Calculated properties

compound & space group & case & theory & remark & formation energy [eV] \\
\hline
Sc4GaAl2N7 & Cm & neutral N vacancy (site 3 of 7), 28-atom cell, from the pure elements & r²SCAN+rVV10 & - & 3.53 \\
Cd4Se3Te & P-4m2 & neutral Te-on-Se antisite (site 2 of 2), 32-atom cell, from the pure elements & GGA-PBEsol & - & 0.45 \\
CuCd2GaS4 & Cm & Cd_Ga⁰ defect, 32-atom supercell, referenced to the pure elements & GGA-PBEsol & - & 0.48 \\
MgRuFeP2 & I-4m2 & Fe_Mg⁰ defect, 25-atom supercell, referenced to the pure elements & GGA-PBEsol & - & 2.14 \\
Na2MgAlF7 & Imma & neutral F vacancy (next to 1 Al), 44-atom cell, from the pure elements & HSE06 & doubtful: it includes the strain energy of another functional's geometry & 6.88 \\
W2Mo2GeSi7 & P4mm & W_Mo⁰ defect (next to 1 Ge and 9 Si), 48-atom supercell, referenced to the pure elements & SOGGA & doubtful: it includes the strain energy of another functional's geometry & 0.49 \\
Ca2Cu4GaSi3 & P-4m2 & neutral Cu vacancy (site 3 of 3), 30-atom cell, from the pure elements & r²SCAN+SOC & doubtful: it includes the strain energy of another functional's geometry & 0.94 \\
Ti3W & Cmcm & V_Ti⁰ defect (14-fold site), W-rich limit, 32-atom supercell & GGA-PBEsol & - & 2.00 \\
Ge7S3SeTe3 & P1 & neutral Se-on-S antisite (site 2 of 3), 70-atom cell, from the pure elements & GGA-PBEsol & - & 0.00 \\
Ge5Si2 & Imma & V_Ge⁰ defect (site 1 of 3), Si-rich limit, 28-atom supercell & HSE06 & doubtful: it includes the strain energy of another functional's geometry & 3.12 \\
MnCo2Al4 & R-3m & V_Al⁰ defect (10-fold site), 42-atom supercell, referenced to the pure elements & r²SCAN & doubtful & 2.57 \\
LaCu4Al8 & Immm & La_Al⁰ defect (site 2 of 4), 26-atom supercell, referenced to the pure elements & GGA-PBEsol & - & 1.93 \\